First-principles data

With r2SCAN meta-GGA, we obtain for C7Ge4Si in Cm (remark: doubtful: the cell and its end members may not have kept one structure) an enthalpy of mixing ΔH_mix from the Cm end members Si5C7 and Ge5C7 of 91.83 meV atom⁻¹.